compound, space group, case, theory, remark, result
ZrCu3, P63/mmc, "(0001) surface, 10.4 Å film", HSE, -, calculated band-gap energy 0.0 eV
Hf2ZrMo3N6, P-62m, -, vdW-DF-C09, doubtful: it includes the strain energy of another functional's geometry, ΔH_f -1.4 eV per atom
Sr2Ni2S5O, Amm2, -, r²SCAN, -, D_calc 4.170 g/cm^3; average nearest-neighbor distance ⟨d_NN⟩ 2.298 Å; length of lattice vector a 5.704 Å; b 5.772 Å; c 11.34 Å; avg. distance from O to its 2 NNs 1.883 Å
Hf3Ti2Ge3, P63/mcm, "Sn replacing Ge, sublattice concentration 1/12", r²SCAN, -, length of lattice vector a 7.841 Å; c 5.353 Å; average nearest-neighbor distance at the 11-coordinate dopant site 2.897 Å; per-atom volume change ΔV/V_0 1.381 %
WIrCo2, Cmcm, -, GGA-PBEsol, -, wavenumber of the lowest-lying optical phonon at the Brillouin zone centre (negative if imaginary) 99.63 1/cm
Pt3GaO8, R-3m, "Ge replacing Ga, sublattice concentration 1/4", r²SCAN+D3(BJ), -, "near-Fermi-level density of states (DOS, window half-width ≈ 0.4 eV) 0.555 states/eV per atom"
Zr2TiVC4, R3m, "Cr substituting for V, 1 in 4", r²SCAN+rVV10, -, "near-Fermi-level density of states (DOS, window half-width ≈ 0.4 eV) 0.239 states/eV per atom; near-E_F spin polarization -7.21 %; total magnetization of the cell 1.855 μB; maximum spin magnetic moment on a single atom 2.103 μB"
SnSi6C (010) surface, Cm, t_film = 9.1 Å, GGA-PBEsol, -, E_vac − E_F 4.7 eV